DFT results

r²SCAN gives a free-standing 1.24 nm thick (111) film of Cu (space group Fm-3m) (6 atomic layers, with 9 O atoms/nm² adsorbed in an ordered layer on the top face, 300 K, current along [10-1], by projection on atomic spheres) (remark: magnetic here, unlike the bulk, perhaps spuriously; functionals differ widely on its moments) a fraction of the ballistic conductance carried by the adsorbed O atoms of 5.9 %, a proportion of the total ballistic conductance G_bal in atomic plane 1, counting from the top of 13.5 %, a proportion of the total ballistic conductance G_bal in atomic plane 2, counting from the top of 14.7 %, a proportion of the total ballistic conductance G_bal in atomic plane 3, counting from the top of 16.7 %, a proportion of the total ballistic conductance G_bal in atomic plane 4, counting from the top of 17.0 % and a proportion of the total ballistic conductance G_bal in atomic plane 5, counting from the top of 16.1 %.

HSE06 on r2SCAN geometries gives an O vacancy (charge +1; the missing O was bonded to 2 Ga and 1 Zn; nearest metals Ga at 1.5 Å, Ga at 2.0 Å, Zn at 2.1 Å, Ga at 3.3 Å and Ga at 3.4 Å) in amorphous Ga-Zn-O with Ga:Zn = 1:1 (remark: not checked against measurements; a learned potential made the glass; this form is never the stable one in HSE06) a square root of the second central moment of the full EPR spectrum due to In, Ga and H hyperfine interactions of 58.5 mT, a standard deviation of the full EPR spectrum due to In, Ga and H hyperfine splittings excluding the largest-contributing nucleus of 2.1 mT and a spin participation ratio (as a fraction of a cell of about 160 atoms) of 0.040.

RPBE on rescaled r2SCAN geometries gives an extra O atom in amorphous Mo2C (mean over cells, most stable site half filled in equilibrium with ideal triplet O2 gas) (remark: not checked against measurements; a learned potential made the glass) a log₁₀(p/bar) of the gas at 25 °C of -55.0, a log₁₀(p/bar) of the gas at 100 °C of -42.0 and a log₁₀(p/bar) of the gas at 400 °C of -19.0.

RPBE//rev-vdW-DF2 gives the reaction SiH2F* → SiH2* + F* on Si/Ti-terminated Ti5Si3(0001) (remark: the program warned about an electronic state; its magnetic state may differ from rev-vdW-DF2's; the barrier may be too low, as DFT didn't follow the whole path) an activation energy from the adsorbed reactant of 0.46 eV.